Calculations on 3C-SiC:N (F-43m, 1.56% of C sites, [N] = 7.6×10²⁰ cm⁻³) (without spin-orbit coupling, periodic arrangement of neutral dopant atoms, undoped bulk r2SCAN cell dimensions) with r2SCAN (remark: the same calculation in HSE06 missed its lab check) yield a calculated shift in band-gap energy when the undoped host is given as many electrons, balanced by a uniform positive background charge of -0.006 eV, an optical effective mass of the undoped host with the same number of electrons added in a jellium background of 0.343 m_e and an unscreened plasma frequency of the undoped host with the same number of electrons in a jellium background of 1.74 eV.